Computed values

monoclinic aluminum niobate [P2/c, no. 13] by r2SCAN meta-GGA => hole mass (at 21° from the normal to the ab plane) 1.7 m_e, hole mass (at 21° from a) 2.3 m_e, hole mass (along b) 3.1 m_e
orthorhombic CaSn₂O₄ [Imma, no. 74] by r2SCAN meta-GGA => hole mass (along b) 0.51 m_e, hole mass (along a) 1.4 m_e, hole mass (along c) 1.4 m_e
Lu2MnO2Se2 [P-4m2] by r2SCAN meta-GGA => hole mass (in the ab plane) 0.74 m_e
monoclinic PuS₂Br₂ [C2/m, no. 12] by r2SCAN+rVV10 => hole mass (at 4° from the normal to the ab plane) 4.3 m_e, hole mass (at 4° from a) 10 m_e, hole mass (along b) 19 m_e